Simulation summary

According to DFT (r2SCAN), ordered Al1.5In0.5O3 [Pc] (remark: doubtful: it includes the strain energy of another functional's geometry) has an energy of formation of -2.9 eV per atom.
According to TPSS, SnBiBr [P3m1] (remark: doubtful: it includes the strain energy of another functional's geometry) has an energy of formation of -0.2 eV per atom.
According to MACE-MPA-0+D3(BJ) (machine-learned potential), sodium scandium hafnium oxide (NaScHf2O6) [I-42m] has an energy of formation of -3.3 eV per atom.
At the r2SCAN+rVV10 level, hafnium zirconium tungsten sulfide (HfZrW2S8) [C2/m] (remark: doubtful: it includes the strain energy of another functional's geometry) shows an energy of formation of -1.2 eV per atom.
At the DFT (PBE) level, Cu2BaGeO4 [P-3m1] shows an energy of formation of -1.0 eV per atom.
When InSb (zincblende, F-43m) is measured, the formation enthalpy is -30.5 kJ/mol (300 K). At the rSCAN level, indium antimonide (InSb) [P-6m2] (remark: doubtful: it includes the strain energy of another functional's geometry) shows an energy of formation of 0.2 eV per atom.
According to DFT (PBEsol), Sc4InN5 [C2/m] has an energy of formation of -1.6 eV per atom.
At the DFT (PBE) level, In3P2As [Imm2] shows an energy of formation of -0.2 eV per atom.